First-principles data

[PBEsol] cobalt metal (Co) (#194), (0001) cleavage with Al replacing Co atoms at the fracture plane, 1 Al per 4 primitive in-plane unit cells (planar density 4.78 × 10¹⁴ cm⁻²), electrically neutral cell, cleaved between layers initially 1.98 Å apart, Al on the relaxed fracture surface: Bader charge of Al = 1.48 e, shortest Al-Co distance = 2.479 Å, height of Al above the outermost host atom = 0.32 Å, magnetic moment of Al = 0.05 μB
[ωB97M-V/C-PCM//B3LYP-D4] the aqueous cleavage of the Si-C bond of Si(OH)3-CH3 (a cluster model of a low-k organosilicate) by OH⁻, 3 further explicit waters, etchant at 1 mol/L, associative path (remark: this method missed its lab check): Gibbs energy of the reactant complex relative to the separated reactants (25 °C) = -3.8 kJ/mol, Gibbs energy of the first transition state relative to the separated reactants (Si-O forms, 25 °C) = 47.3 kJ/mol, Gibbs energy of the intermediate relative to the separated reactants (adduct, 25 °C) = 35.4 kJ/mol, Gibbs energy of the second transition state relative to the separated reactants (Si-C breaks and H transfer, 25 °C) = 113.8 kJ/mol, Gibbs energy of the product complex relative to the separated reactants (25 °C) = -97.5 kJ/mol
[r2SCAN+rVV10] Pca2₁ ZrO2 with 6.25% Gd on cation sites, compensated by vacancies on 1.56% of O sites, (001)-oriented film at +1% epitaxial strain, biaxial, one Zr30Gd2O63 special quasirandom structure, uniform switching through the Pbcm phase, oxygen ions passing through the cation planes (remark: this method missed its lab check; real films switch at far lower fields): intrinsic coercive field from the path's steepest slope (forward) = 15.3 MV/cm, intrinsic coercive field from the path's steepest slope (backward) = 13.9 MV/cm
[r2SCAN+rVV10//rev-vdW-DF2] H* on Al/Sc-terminated Al3Sc(111) (remark: the same calculation in rev-vdW-DF2 missed its lab check): formation energy (against H2(g)) = -0.51 eV
[rev-vdW-DF2//r2SCAN+rVV10] amorphous HfO2 with 6.7 OH per nm², tricarbonyl(trimethylenemethane)ruthenium adsorbed on a full inhibitor layer of aniline (bound by aniline + OH* → C6H6N* + H2O; 4.2 per nm²), less one molecule per cell,, 1.19 nm² cell (remark: not checked against measurements; one patch of a glass that a learned potential made): molecular adsorption energy (negative if bound) = -0.31 eV
[HSE06-D3(BJ)//r2SCAN+rVV10 with a ωB97M-V cluster correction] α-cristobalite SiO2(101) with 4.9 Q3 silanols (single Si-OH) per nm², reaction O-H* + MoCl5 → O-MoCl4* + HCl (first ligand exchange), lateral cell area of 1.63 nm² (remark: r2SCAN+rVV10 missed its lab check on barriers): activation barrier (from the adsorbed state) = 0.52 eV, transition-state energy (relative to the separated reactants) = -0.54 eV, reverse barrier (from an intermediate) = 0.60 eV, overall barrier (largest rise from any state to a later one, desorption included) = 0.52 eV
[detailed balance with unit sticking on rev-vdW-DF2] SiI4/CoSi2(111) (Si-terminated) (remark: this method missed its lab check on binding energies): log10 of the desorption rate constant in s⁻¹ (200 °C) = 10.1, log10 of the desorption rate constant in s⁻¹ (300 °C) = 11.2, log10 of the desorption rate constant in s⁻¹ (400 °C) = 12.0
[HSE06] c-boron nitride, As_N, net charge +2 e (remark: rough, as its electronic state depends on the k-points): distance from As to B (the 3 nearest B) = 1.82 Å, distance from As to B (the 4th nearest B) = 2.07 Å
[rev-vdW-DF2] atomic C adsorbed on Al/Ni-terminated NiAl(110) precovered with 8.5 CO per nm², lateral cell area: 0.94 nm² (remark: the surface itself rearranges): shortest bond from adsorbate C to surface Al = 1.99 Å, shortest bond from adsorbate C to surface Ni = 1.99 Å
[transition-state theory on rev-vdW-DF2//r2SCAN+rVV10] H-terminated Si0.5Ge0.5(100)-(2×1) (one H per dimer atom), reaction Ru(tmm)(CO)3 → Ru(tmm)(CO)2* + CO (Ru(tmm)(CO)3 = tricarbonyl(trimethylenemethane)ruthenium), supercell area 1.22 nm², p_gas = 10 Pa (remark: this method missed its lab check on sticking probabilities; one random arrangement of the alloy; with estimated vibrations): log10 of the rate constant of the reaction from the adsorbed state in s⁻¹ (250 °C) = -5.3
[harmonic transition-state theory on optB88-vdW//rev-vdW-DF2] SiHI3(a) → SiI3(a) + H(a) on the Si-terminated (110) face of Mo3Si (remark: the same calculation in rev-vdW-DF2 missed its lab check on barriers; it probably has a faster way to split; only an estimate, as no saddle converged): log10 of the forward rate constant in s⁻¹ (200 °C) = 3.9, log10 of the forward rate constant in s⁻¹ (300 °C) = 5.5, log10 of the forward rate constant in s⁻¹ (400 °C) = 6.6, log10 of the backward rate constant in s⁻¹ (300 °C, per site at unit coverages) = 5.1, log10 of the reaction probability per collision from the gas (300 °C) = 0.0
[PBEsol] Be-Sn co-doped wurtzite GaN with 4.17% Be and 4.17% Sn on the cation sites, σ = 0, single SQS configuration, Ga44Be2Sn2N48 (remark: not checked against measurements): electromechanical coupling kt² = 1.5 %
[r2SCAN+rVV10] (11-20) facet of α-AlF3, reaction Al* + 3 F* → Al vacancy + AlF3(g) at a top Al atom (originally bonded to 5 F), A = 1.39 nm² per surface cell (remark: not checked against measurements): desorption energy of the etch product = 4.28 eV
[r2SCAN-D4//ωB97X-D3(BJ)] gas-phase EI fragmentation pathway InHBr + e⁻ → InBr + H⁺ + 2e⁻ (remark: not checked against measurements): thermochemical threshold energy at 0 K = 14.55 eV
[r2SCAN+rVV10//rev-vdW-DF2] reaction Nb(Cp)* → Nb(cyclo[CCHCHCHCH])* + H* on Si-terminated NbSi2(10-12) (remark: this method puts whole depositions too far uphill): reaction energy (each species adsorbed separately) = 0.12 eV
[r2SCAN+rVV10] wurtzite AlN with Dy on 33.3% of the cation sites, stress-free, one quasi-random Al32Dy16N48 cell, single domain (remark: not checked against measurements): piezoelectric constant e33 = 1.96 C/m², piezoelectric constant e31 = -0.77 C/m², piezoelectric constant e15 = -0.41 C/m², piezoelectric constant e31,f of a clamped film = -1.79 C/m²
[a collision-limit estimate on r2SCAN-D4//PBE0-D3(BJ)] gas-phase reaction AsH2(NHMe) → AsH2 + NHMe (remark: not checked against measurements): log10 of an upper bound on the high-pressure rate constant in s⁻¹ (200 °C) = -6.4, log10 of an upper bound on the high-pressure rate constant in s⁻¹ (300 °C) = -2.1, log10 of an upper bound on the high-pressure rate constant in s⁻¹ (400 °C) = 1.0
[r²SCAN] asymmetric 41.0° grain boundary (1 -11 7)/(3 -3 1) (Σ57) in CsCl-type RuAl (remark: not checked against measurements): grain boundary energy = 1.81 J/m²
[ωB97M-V//ωB97X-D3(BJ)] the gas-phase dissociation SiCl(OMe)3⁻ → SiCl(OMe)2 + OCH3⁻ (remark: not checked against measurements; the ion is at best metastable): dissociation energy at 0 K = 3.01 eV
[r2SCAN+rVV10] Ca-Hf co-doped wurtzite AlN with 12.5% Ca and 12.5% Hf on the cation sites, σ = 0, single SQS configuration, Al36Ca6Hf6N48: mean Bader charge of Al = 2.49 e, mean Bader charge of Hf = 2.31 e, mean Bader charge of Ca = 1.43 e, mean Bader charge of N = -2.33 e
[r²SCAN] non-crystalline In-Zn oxide of metal composition In:Zn = 1:5, Zn atom (neighbours O at 1.94, 1.95, 1.96 and 2.09 Å; nearest metal Zn at 2.91 Å; 2.46 Å from the defect) at interstitial H (charge +1; as a hydroxyl; nearest metals Zn at 2.4 Å, Zn at 2.5 Å, Zn at 2.5 Å, Zn at 2.6 Å and Zn at 2.7 Å) (remark: not checked against measurements; a learned potential made the glass; includes a lasting rearrangement of the glass; without the cell's charged background, about 0.2 eV higher per unit of positive charge; with the core hole its sign may differ): initial-state Zn 1s binding-energy shift (relative to its element's mean in the defect-free film) = 0.02 eV, initial-state Zn 1s binding-energy shift (relative to the same atom without the defect) = 0.29 eV
[ωB97M-V//ωB97X-D3(BJ)] gaseous Ta(O)H2, name: dihydridooxotantalum (remark: not checked against measurements; a ground state's spin is unsure; spin-contaminated): adiabatic electron affinity = 1.30 eV, anion vertical detachment energy = 1.50 eV
[PBEsol on r2SCAN geometries] interstitial Pb in porous organosilicate glass (SiCOH) (methyl:Si ratio 2:3), in charge state +1, mean value across supercells (remark: not checked against measurements; the glass is a bond-switching model; a saddle is unconfirmed): barrier to migrate 10 Å from its lowest site = 0.70 eV
[ωB97M-V//r2SCAN+rVV10] hexafluoroacetylacetone (enol) adsorbed on hydroxylated anatase TiO2(001), with 4.7 terminal OH per nm², molecular adsorbate, areal density 0.78 nm⁻² (remark: not checked against measurements; the real surface's reconstruction is left out): adsorption energy (negative if bound) = -0.92 eV